## VRuCoAg [#47]
AM05 results
volume per atom: 13 Å³ per atom

## Zn2Sc3AlO8 [R-3m], on the lattice of Zn2Ga3AlO8
HSEsol results
calculated lowest direct bandgap: 5.438 eV